Simulation summary

Ga3Al4P4As3 in R3m, no. 160, Sb_P (site 2 of 4), 1 of 12 replaced; r2SCAN; ΔE_sub 0.95 eV